Calculated properties

* monoclinic NbTe2 (#12): OFR2 (remark: doubtful: it includes the strain energy of another functional's geometry) energy of formation -0.52 eV/atom
* Ru5Cu2Ag (#8): DFT-HSE06 energy of formation 0.38 eV/atom
* USb (Fm-3m): DFT-r2SCAN energy of formation -0.69 eV/atom; vs expt.: formation enthalpy -139 kJ/mol (298.15 K, direct reaction calorimetry)
* UIr2Si2 (P4/nmm): DFT-PBEsol (remark: not the ground state) energy of formation -0.78 eV/atom
* Ni4PtRu2Mn (#123): DFT (LDA) energy of formation 0.09 eV/atom
* Lu2Ge2O7 (#96): OFR2 (remark: doubtful: it includes the strain energy of another functional's geometry) energy of formation -2.65 eV/atom
* Bi3Se3O2 (#139): MACE-MPA-0+D3(BJ) (machine-learned potential) energy of formation -0.86 eV/atom
* Cd4STe3 (R3m): PET-MAD-S 1.6 (machine-learned potential) energy of formation -0.60 eV/atom
* CoV3N2 (#194): SevenNet-0 (machine-learned potential) energy of formation -0.78 eV/atom
* ordered PdSi0.25Ge0.75 (#25): optB86b-vdW (remark: doubtful: it includes the strain energy of another functional's geometry) energy of formation 0.39 eV/atom
* Pt6Ti2B (#225): PET-OMat-S (machine-learned potential) energy of formation -0.59 eV/atom
* Ga2AlZn3Hf (#1): DFT-PBEsol energy of formation -0.18 eV/atom
* NiPtCoSi3 (#25): DFT (LDA) (remark: doubtful: it includes the strain energy of another functional's geometry) energy of formation -0.40 eV/atom
* PtTa (#221): GAM energy of formation -0.16 eV/atom
* PtAu15 (P-6m2): DFT-HSE06 (remark: doubtful: it includes the strain energy of another functional's geometry) energy of formation 0.02 eV/atom
* Ni3Pt4IrSi4 (#6): DFT-PBEsol energy of formation -0.66 eV/atom
* Fe2Lu2O3Se2 (#139): DFT-PBEsol energy of formation -1.89 eV/atom
* CoRu3NbHf3 (#38): MACE-MPA-0 (machine-learned potential) energy of formation -0.55 eV/atom
* CaBaSbBr (#166): DFT-PBEsol energy of formation -1.56 eV/atom
* Pt2Mg (#227): DFT-r2SCAN energy of formation -0.58 eV/atom
* MnAuNiAl (Pmmm): DFT-HSE06 (remark: not the ground state; doubtful: it relaxed to a cell whose proportions differ from the given one's by over 8%) energy of formation -0.41 eV/atom
* TiFeSi2 (Fm-3m): DFT-PBEsol energy of formation -0.32 eV/atom
* In2AlCu3Y3 (#40): DFT-PBEsol energy of formation -0.46 eV/atom
* Al5CoRu4 (#123): MACE-MPA-0 (machine-learned potential) energy of formation -0.65 eV/atom
* Cd5SrSe6 (#12): vdW-DF2 (remark: doubtful: it includes the strain energy of another functional's geometry) energy of formation -0.78 eV/atom
* InAuSe2 (#166): DFT-PBEsol energy of formation -0.22 eV/atom
* Ag7Si2 (#164): DFT-PBEsol energy of formation 0.12 eV/atom
* Bi2Ni3Te2 (#12): DFT-PBEsol energy of formation -0.18 eV/atom
* AlPt2Ti (#123): RPA@PBEsol (remark: doubtful: it includes the strain energy of another functional's geometry) energy of formation -0.99 eV/atom
* Ta2Nb2C3 (C2/m): PET-MAD-S 1.6 (machine-learned potential) energy of formation -0.74 eV/atom
* Pb5SnO8 (#2): rev-vdW-DF2 energy of formation -1.30 eV/atom
* CoFeMn2N4 (#82): DFT-PBEsol energy of formation -0.34 eV/atom